gas-phase abstraction TS for Ti(CH₃)Cl₃ + O → Ti(CH₂)Cl₃ + OH, reaction path with spin multiplicity 3 by ωB97X-D3(BJ) → C-H distance (breaking bond) 1.29 Å, Mayer bond order of the breaking C–H bond 0.51, distance between the O and H atoms of the bond being made 1.23 Å, Mayer bond index for the forming O-H bond 0.48
reaction TaHCp2(NH)* → TaHCp2* + NH* on N-terminated ε-TaN(10-11) by r2SCAN+rVV10//rev-vdW-DF2 (remark: this method puts whole depositions too far uphill; an adsorbate's ring lies on the surface, and has nearly left its metal) → surface reaction energy ΔE, each adsorbate in its own cell -0.43 eV
O at the Σ11 (113)[1-10] symmetric tilt grain boundary in fcc Al, interstitial, 1.08 solute atoms per nm² by LAK + Landauer transport (remark: the same calculation in r2SCAN missed its lab check on pure metals' clean boundaries; may not be converged) → ΔγGB (specific resistance change from the clean GB) 0.035 fΩ m², resistance–area product (RA) 0.395 fΩ m², mean electron reflectance 35.8 %, areal Landauer conductance 0.9047 ×10¹⁵ S/m²
Ge dangling bond with three Ge back-bonds in the near-interface region of Ge(001) covered by Al₂O₃, 0.6 Å into the Ge from interface 2, the lower (001) face of Ge against Al2O3, total charge 0, reaction: among the atoms of Ge• + HCl, a step that breaks O-Al, Al-Cl, O-H and Al-Cl and forms Ge-Cl, Ge-H and Al-O by HSE06 + transition-state theory with a kT/h prefactor (remark: one path at one site in one model; a more direct path may be much lower; not checked against measurements) → log10 kf (kf in s⁻¹, ZPE-corrected) at 125 °C -20.9, log10 kf (kf in s⁻¹, ZPE-corrected) at 400 °C -6.9, log10 of the backward rate constant in s⁻¹, including ZPE correction, at 125 °C 4.4, log10 of the backward rate constant in s⁻¹, including ZPE correction, at 400 °C 8.1
polar o-Hf₀.₅Zr₀.₅O₂ co-doped with cation-site La (12.5%) and anion-site F (6.25%), 0 GPa, Hf₁₄Zr₁₄La₄O₆₀F₄ quasirandom supercell, single configuration, single domain, 1-axis on the long axis, 3-axis on the polarization vector as defined from cubic fluorite by HSE06 (remark: not checked against measurements) → piezoelectric charge coefficient (d33) -1.7 pm/V, piezoelectric charge coefficient (d31) -7.4 pm/V, piezoelectric charge coefficient (d32) -0.8 pm/V, piezoelectric charge coefficient (d15) -5.3 pm/V, piezoelectric charge coefficient (d24) 6.5 pm/V, d33,f piezo coefficient of a clamped thin film (c-axis direction) -3.72 pm/V
Ge on Ga's site with added H near the interface of Al2O3 on GaN(0001), depth 3.5 Å in the GaN, Ga-polar (0001) face against Al₂O₃, interface 1 by TASK (remark: one site in one model; one charge is only metastable; the passivant doesn't stay bonded at the defect; its depth differs with its charge; the same calculation in HSE06 missed its lab check) → Fermi level position above the GaN VBM where the stable charge state changes between +2 and +1 3.97 eV
decomposition of SiH₄* to SiH₃* + H* over silicon-terminated NbSi₂(101̄2) with preadsorbed niobium (16.9 atoms/nm²), A = 1.53 nm² by r2SCAN+rVV10//rev-vdW-DF2 (remark: the same calculation in rev-vdW-DF2 missed its lab check on clean surfaces' barriers; the surface itself rearranges; the layer rearranges into a lower form than its reference; an adsorbed state may be short-lived; it may split as it lands; counts from the reactant's rearranged layer; the layer is metastable) → energy barrier for the surface reaction from the adsorbed initial state 0.02 eV
monoclinic (P21/c) ZrO2 with Zn on 6.25% of the cation sites and W on 6.25% of the cation sites, stress-free, one quasi-random Zr28Zn2W2O64 cell by GGA-PBEsol → ⟨ε^S⟩, static relative permittivity 22.2, lowest eigenvalue of the clamped static dielectric tensor 18.2, intermediate principal value of the clamped static dielectric tensor 23.4, ε_max^S (static, largest principal value) 25.0
second saddle point along the reaction coordinate for Si–O cleavage by HF₂⁻ in water (SiGe modeled as a SiH₂(GeH₃)-OH cluster), 3 further explicit waters, etchant at 1 mol/L, associative path; at this point: 2 H transfers by B3LYP-D4/C-PCM → internuclear distance of the scissile Si–O bond to the leaving group 1.890 Å, magnitude of the imaginary wavenumber 600 cm⁻¹
SiH₃N(CH₃)₂ on the Ni/Si-terminated (111) surface of NiSi at an initial CO coverage of 8.6 nm⁻², A = 1.16 nm² by rev-vdW-DF2 (remark: this method missed its lab check on clean surfaces; the surface itself rearranges; an adsorbed state may be short-lived; it may split as it lands; it binds differently on the clean surface) → adsorption energy relative to that on the clean surface (positive = destabilized) 0.75 eV
SiH₂Cl₂* → SiH₂Cl* + Cl* step on Si-terminated TaSi₂(101̄2) at a CH₃O precoverage of 7.9 nm⁻², A = 1.53 nm² by harmonic transition-state theory on RPBE//rev-vdW-DF2 (remark: the surface itself rearranges; the layer rearranges into a lower form than its reference; an adsorbed state may be short-lived; it may split as it lands; the layer has a lower arrangement that the search missed; the saddle has no imaginary mode on a rigid slab; counts from the reactant's rearranged layer; the top may be too high, as its layer is in a higher form than the reactant's; the search may have missed a lower arrangement of the layer; may include a further rebuilding of the surface; a lower path, on which other bonds change too, may exist; the barrier may be too low, as DFT didn't follow the whole path; the reactant is unbound in this method, so this means little) → log₁₀ of the forward rate constant kf (s⁻¹) at 200 °C -12.8, log₁₀ of the forward rate constant kf (s⁻¹) at 300 °C -8.8, log₁₀ of the forward rate constant kf (s⁻¹) at 400 °C -5.9
H at the symmetric Σ11 (332)[11̄0] tilt GB in face-centered cubic Cu, interstitial site, solute coverage 0.83 atoms/nm² by LAK + Landauer transport (remark: the same calculation in r2SCAN missed its lab check on pure metals' clean boundaries; may not be converged) → ΔγGB (specific resistance change from the clean GB) 0.019 fΩ m², resistance–area product (RA) 0.205 fΩ m², mean electron reflectance 18.7 %, areal Landauer conductance 0.9108 ×10¹⁵ S/m²
amorphous ternary oxide containing indium and gallium in a mole ratio of 1 to 2, O atom (bonded to 2 In and 2 Ga; 3.98 Å from the defect) at interstitial H (charge -1; as H on metal; nearest metals Ga at 1.5 Å, Ga at 2.8 Å, Ga at 3.0 Å, Ga at 3.3 Å and In at 3.4 Å) by r²SCAN (remark: not checked against measurements; a learned potential made the glass; usually not the lowest form at this charge; without the cell's charged background, about 0.2 eV higher per unit of positive charge; with the core hole its sign may differ) → initial-state oxygen 1s core-electron binding energy minus its mean value in the film without defects 0.29 eV, initial-state O 1s core-level binding energy shift relative to the same atom in the defect-free structure -0.09 eV
the aqueous equilibrium [As(C2H4NO2)(OH)2] + H2O ⇌ [As(C2H4NO2)(OH)3]⁻ + H⁺, ligand, in any protonation state: glycinate by LC-ωPBE-D3(BJ)/SMD//B3LYP-D4 with no outer waters and a literature proton hydration energy (remark: the same calculation in ωB97M-V/SMD missed its lab check; the method's mean absolute error on like measurements is 4.1 log units) → pKa value at 25 °C 10.5
V_O defect in amorphous In-Zn oxide, In/Zn = 1/1, number of atoms: 162, sample index: 3 by DD-PBE0 + transition-state theory with r2SCAN prefactors (remark: a learned potential made the glass; not checked against measurements; corrected for the glass's own relaxation) → log10 of the defect diffusion coefficient in cm²/s for charge state +2 at 100 °C -16.6, log10 of the defect diffusion coefficient in cm²/s for charge state +2 at 200 °C -13.6, log10 of the defect diffusion coefficient in cm²/s for charge state +2 at 300 °C -11.7
cobalt monosilicide (space group P2₁3, #198), self-supporting film (orientation (111), thickness 1.77 nm), 28-atomic-layer slab, asymmetrically terminated, top ending in Co and truncated 0.71 Å above the next Si layer by r²SCAN (remark: not checked against measurements; magnetic here, unlike the bulk, perhaps spuriously) → energy ΔE above the bulk crystalline phase (T = 0 K) 0.176 eV atom⁻¹, effective surface energy γ_eff at 0 K (excess energy per nominal area) 2.37 J/m²
MoI₄ adsorbed on the Si-terminated (112) surface of tetragonal MoSi₂ precovered with Si at 16.9 nm⁻², A = 1.24 nm² by rev-vdW-DF2 (remark: the surface itself rearranges; the layer rearranges into a lower form than its reference; the layer has a lower arrangement that the search missed) → shortest adsorbate-to-substrate Mo–Si bond distance 2.48 Å, shortest adsorbate-to-substrate I–Si bond distance 2.66 Å, longest Mo-I bond length in the adsorbate 2.88 Å
α-aluminium oxide (space group R3̄c, #167), Ga_Al–V_Al pair, charge -2, spin 1/2, about C1 symmetry, nucleus: O with 3 Al at 1.77 to 1.85 Å, 2.71 Å from the atom with the most spin by r2SCAN on HSE06 geometries (remark: in a test radical the isotropic part was over 25% off the all-electron value) → isotropic hyperfine parameter a for ¹⁷O -5.80 MHz, ¹⁷O anisotropic HFCC A_aniso (A∥ = A_iso + 2A_aniso) -5.93 MHz
4H-carborundum (space group P6₃mc, #186), Nᵢ, 4H, q=0, 1 unpaired electron(s) by HSE06 (partly with r2SCAN force constants) + T-matrix (remark: not checked against measurements; leaves out scattering by the defect's spin or reorientation; from a small supercell, whose images affect the defect strongly) → frequency of the lowest phonon-scattering resonance, sharp or broad, determined from scattering phase shifts 6.3 THz
(110)-oriented CuI surface, reaction Cu(PMe3)* + I* → Cu vacancy + CuI(PMe3)(g) at a top Cu atom (originally bonded to 3 I), cell area 1.52 nm² by r2SCAN+rVV10 (remark: not checked against measurements; includes a rearrangement of the surface; the vacancy's form may be peculiar to r2SCAN+rVV10) → energy change on desorption of the etch product 2.66 eV
HCHO adsorbed on the Si/Ti termination of Ti₅Si₃(0001) by detailed balance with unit sticking on r2SCAN+rVV10//rev-vdW-DF2 (remark: the same calculation in rev-vdW-DF2 missed its lab check on binding energies; run without spin, with rev-vdW-DF2's change with spin added; the program warned about an electronic state) → log10(kd/s⁻¹) for desorption at 200 °C -18.0, log10(kd/s⁻¹) for desorption at 300 °C -11.9, log10(kd/s⁻¹) for desorption at 400 °C -7.6
oxygen vacancy (V_O) in the vicinity of the Al₂O₃/In₀.₅Ga₀.₅As(110) interface, a-Al₂O₃ region, distance d = 0.3 Å from interface 1, Al₂O₃ on the top In₀.₅Ga₀.₅As(110) face by HSE06 (remark: one site in one model; one charge is only metastable; includes a wider rearrangement of the stack; the carrier is trapped on other atoms nearby; this method missed its lab check) → Fermi level position above the In₀.₅Ga₀.₅As VBM where the stable charge state changes between +1 and 0 -0.07 eV
beta-gallia, Ca_Ga–Li_Ga pair, energetically preferred configuration in each charge state by DD-r2SCAN (remark: the supercell may bias an open shell's anisotropy; not checked against measurements) → rate of change of the formation energy with equibiaxial tensile strain in (001), charge -2, Fermi level at the top of the valence band -298 meV/%, first derivative of the defect formation energy with respect to tensile strain, [100] uniaxial stress, q = -2, Fermi level pinned at the top of the valence band -69 meV/%
GaAs (F-43m) with Ca on 6.25% of the Ga sites (1.4×10²¹ cm⁻³), periodic array of neutral dopants, at the undoped r2SCAN lattice, no spin-orbit coupling by r²SCAN (remark: the same calculation in HSE06 missed its lab check) → energy upshift ΔE of the fundamental absorption edge 0.581 eV